HSE06 on r²SCAN geometries predicts that an In atom (neighbours O at 2.15, 2.18, 2.19, 2.28, 2.29 and 2.34 Å; nearest metal Ga at 3.28 Å; 4.48 Å from the defect) at an O vacancy holding two H (charge +1; as one H on metal and a hydroxyl; the missing O was bonded to 1 In and 2 Ga; nearest metals Ga at 2.0 Å, Ga at 2.2 Å, In at 2.3 Å, Zn at 2.9 Å and Zn at 3.0 Å) in InGaZnO4 in the amorphous state (remark: not checked against measurements; a learned potential made the glass; it may ionize in a larger cell; this method's Ga and In couplings were 30 to 70% too small in two measured radicals; the isotropic part lacks core polarization; this form is never the stable one in HSE06) has a Fermi contact term for ¹¹⁵In of 143 MHz, a principal hyperfine parameter Aii of ¹¹⁵In (smallest in magnitude) of 143 MHz, a ¹¹⁵In hyperfine coupling tensor principal component (intermediate in magnitude) of 143 MHz and a ¹¹⁵In HFCC (largest-magnitude principal component) of 145 MHz.